First-principles data

| formula | space group | functional | result |
|---|---|---|---|
| ZnMnCr4Te8 | F-43m | r2SCAN+rVV10 | shortest Zn–Te bond length 2.65 Å; shortest Mn–Te bond length 2.67 Å; shortest Cr–Te bond length 2.74 Å |
| PdAgF₄ | C2/m | DFT-r2SCAN | shortest Pd–F bond length 1.96 Å; shortest Ag–F bond length 2.35 Å |
| Pt2Te3 | R-3m | r2SCAN+rVV10 | shortest Pt–Te bond length 2.61 Å |
| Ti₃In₄Br₁₂ | Cm | r2SCAN+U+rVV10 | shortest Ti–Br bond length 2.54 Å; shortest In–Br bond length 3.08 Å |
| Li₆Si₂O₇ | P-42₁m | DFT-r2SCAN | shortest Si–O bond length 1.61 Å; shortest Li–O bond length 1.91 Å |
| LaSbTe | P4/nmm | r2SCAN+rVV10 | minimum Sb–Sb interatomic distance 3.11 Å; shortest La–Te bond length 3.24 Å |
| ordered SnSe₀.₅S₀.₅ | P2₁/m | r2SCAN+rVV10 | shortest Sn–S bond length 2.64 Å; shortest Sn–Se bond length 2.76 Å |
| Ni₂MgF₆ | P-31m | r2SCAN+U | shortest Mg–F bond length 2.01 Å; shortest Ni–F bond length 2.01 Å |
| CoGeF₆ | R-3 | r2SCAN+U | shortest Ge–F bond length 1.80 Å; shortest Co–F bond length 2.04 Å |
| Mg6HfO8 | Fm-3m | DFT-r2SCAN | shortest Hf–O bond length 2.05 Å; shortest Mg–O bond length 2.14 Å |
| AlCoAg₂F₇ | P-1 | r2SCAN+U | shortest Al–F bond length 1.80 Å; shortest Co–F bond length 2.02 Å; shortest Ag–F bond length 2.36 Å |
| ZrScN₂ | R-3m | DFT-r2SCAN | shortest Sc–N bond length 2.27 Å; shortest Zr–N bond length 2.27 Å |
| rhombohedral CrBr₃ | - | r2SCAN+U+rVV10 | shortest Cr–Br bond length 2.51 Å |
| C₂H₁₄CuF₈N₂O₄V₂ | P-1 | r2SCAN+U+rVV10 | shortest H–O bond length 0.98 Å; shortest N–H bond length 1.02 Å; shortest H–C bond length 1.09 Å; shortest V–O bond length 1.61 Å; shortest H–F bond length 1.70 Å; shortest V–F bond length 1.91 Å |
| Cd2Sb2O7 | Fd-3m | DFT-r2SCAN | shortest Sb–O bond length 1.97 Å; shortest Cd–O bond length 2.23 Å |
| ordered Mg₀.₅Hg₀.₅Te | I-42d | r2SCAN+rVV10 | shortest Mg–Te bond length 2.78 Å; shortest Hg–Te bond length 2.83 Å |
| SnGaInO₅ | P2/m | DFT-r2SCAN | shortest Ga–O bond length 1.84 Å; shortest Sn–O bond length 1.99 Å; shortest In–O bond length 2.08 Å |
| MnGe₂Te₄ | R-3m | r2SCAN+rVV10 | shortest Ge–Te bond length 2.75 Å; shortest Mn–Te bond length 2.77 Å |
| β-Ag₂Se | - | DFT-r2SCAN | shortest Ag–Se bond length 2.65 Å |
| Au₂CaF₈ | I422 | DFT-r2SCAN | shortest Au–F bond length 1.94 Å; shortest Ca–F bond length 2.37 Å |
| Au₂Ac₃ | Pnma | DFT-r2SCAN | shortest Ac–Au bond length 3.26 Å |
| NiBi₂O₆ | Pnnm | r2SCAN+U | shortest Ni–O bond length 1.99 Å; shortest Bi–O bond length 2.08 Å |
| perovskite NbCaO₃ | - | DFT-r2SCAN | shortest Nb–O bond length 2.03 Å; shortest Ca–O bond length 2.38 Å |
| Lu2(CN2)3 | R-3c | DFT-r2SCAN | shortest C–N bond length 1.22 Å; shortest Lu–N bond length 2.28 Å |
| Na₂Ge₃P₃ | C2/m | DFT-r2SCAN | shortest Ge–P bond length 2.32 Å; shortest Na–P bond length 2.97 Å |
| AsP₂O₇ | P1 | DFT-r2SCAN | shortest P–O bond length 1.46 Å; shortest As–O bond length 1.78 Å |
| delafossite CoPdO2 | R-3m | DFT-r2SCAN | shortest Co–O bond length 1.89 Å; shortest Pd–O bond length 2.00 Å |
| B2 PdCu | Pm-3m | DFT-r2SCAN | shortest Pd–Cu bond length 2.58 Å |
| In₂Ca₂O₅ | Ima2 | DFT-r2SCAN | shortest In–O bond length 2.03 Å; shortest Ca–O bond length 2.29 Å |
| CrCuGeS₄ | Imma | DFT-r2SCAN | shortest Cu–S bond length 2.26 Å; shortest Cr–S bond length 2.40 Å; shortest Ge–S bond length 2.40 Å |
| SnAg₂BaSe₄ | I222 | r2SCAN+rVV10 | shortest Sn–Se bond length 2.54 Å; shortest Ag–Se bond length 2.57 Å; shortest Ba–Se bond length 3.41 Å |
| MnAsSe₄ | C2/m | r2SCAN+rVV10 | shortest Mn–Se bond length 2.46 Å; shortest As–Se bond length 2.58 Å |